Simulation summary

An O atom (of a hydroxyl; neighbours Zn at 2.03 Å (which has 4 O), Ga at 2.09 Å (5 O), Zn at 2.09 Å (4 O); H at 0.973 Å; 0.97 Å from the defect) at interstitial H (charge +1; as a hydroxyl; nearest metals Ga at 2.3 Å, Zn at 2.5 Å, Zn at 2.5 Å, Ga at 2.9 Å and Ga at 3.1 Å) in amorphous Ga-Zn-O with Ga:Zn = 2:1 (broadened by 1 eV, energy scale aligned to the experimental peak of ZnO) was studied in r²SCAN with half a core hole (remark: such values missed their lab check; a learned potential made the glass), where its onset of the O K-edge absorption (where the cross-section reaches 0.25 Mb) equals 534.26 eV, its centroid of the O K-edge absorption (over 528 to 548 eV) equals 540.24 eV, its peak energy of the O K-edge absorption (1st of 4 peaks) equals 537.5 eV, its peak energy of the O K-edge absorption (2nd of 4 peaks) equals 540.1 eV, its peak energy of the O K-edge absorption (3rd of 4 peaks) equals 545.3 eV and its peak energy of the O K-edge absorption (4th of 4 peaks) equals 547.0 eV.
An O atom (neighbours Ga at 1.84 Å (which has 4 O), Ga at 1.88 Å (3 O), In at 2.07 Å (5 O); 2.97 Å from the defect) at an O vacancy (charge 0; the missing O was bonded to 1 In, 1 Ga and 1 Zn; nearest metals Ga at 1.5 Å, Zn at 1.7 Å, In at 2.3 Å, Zn at 3.0 Å and Zn at 3.2 Å) in amorphous InGaZnO4 of low density (5.24 g/cm³) (1 eV broadening, energy scale calibrated to ZnO's measured peak) was studied in LAK with a full core hole on r²SCAN geometries (remark: such values missed their lab check; a learned potential made the glass; the structure isn't a minimum in HSE06), where its onset of the O K-edge absorption (where the cross-section reaches 0.25 Mb) equals 532.09 eV, its centroid of the O K-edge absorption (over 528 to 548 eV) equals 538.71 eV, its peak energy of the O K-edge absorption (1st of 3 peaks) equals 534.5 eV, its peak energy of the O K-edge absorption (2nd of 3 peaks) equals 537.6 eV and its peak energy of the O K-edge absorption (3rd of 3 peaks) equals 543.2 eV.
Within r²SCAN with a full core hole, the mean spectrum of 64 random O atoms in a-In–Ga–Zn–O with cation ratio In:Ga:Zn = 1:3:2 (defect-free, 1 eV broadening, energy axis calibrated against the measured ZnO peak) (remark: such values missed their lab check; a learned potential made the glass) is found to have an onset of the O K-edge absorption (where the cross-section reaches 0.25 Mb) of 532.33 eV, a centroid of the O K-edge absorption (over 528 to 548 eV) of 538.68 eV and a peak energy of the O K-edge absorption (the only peak) of 534.7 eV.
Within r²SCAN with half a core hole, an O atom (neighbours Zn at 1.94 Å (which has 4 O), In at 2.05 Å (5 O), In at 2.20 Å (6 O), In at 2.27 Å (6 O)) in amorphous In-Zn-O with In:Zn = 5:1 (quenched sample no. 7, free of defects, convolved with a 1 eV broadening function, energies calibrated on the observed peak of ZnO) (remark: such values missed their lab check; a learned potential made the glass) is found to have an onset of the O K-edge absorption (where the cross-section reaches 0.25 Mb) of 531.36 eV, a centroid of the O K-edge absorption (over 528 to 548 eV) of 538.78 eV, a peak energy of the O K-edge absorption (1st of 3 peaks) of 533.1 eV, a peak energy of the O K-edge absorption (2nd of 3 peaks) of 537.4 eV and a peak energy of the O K-edge absorption (3rd of 3 peaks) of 544.8 eV.